DFT results

We ran DFT (PBE) on trigonal Cd3Hg3SSe5 (P3m1) (remark: doubtful) and found that its GH is 13.24 GPa, its Hill-averaged Young's modulus is 36.14 GPa, its elastic tensor component C11 is 62.60 GPa, its elastic tensor component C12 is 39.83 GPa, its elastic tensor component C13 is 30.40 GPa and its elastic tensor component C33 is 73.92 GPa.

We ran DFT (PBE) on Nb2CGa MAX phase and found that its mean atomic volume is 14.7 Å³ per atom.

When trigonal IrCu2 (P-3m1) (-3% biaxial strain parallel to (0001)) is calculated with CHGNet 0.3.0 (machine-learned potential), the lowest optical-branch frequency at the BZ center (negative for an imaginary mode) is 68.84 cm⁻¹.

When NbOsO4 (Cmmm) is calculated with BLYP, the electronic DOS in a window of about ±0.2 eV centered on the Fermi energy is 0.543 states/eV per atom.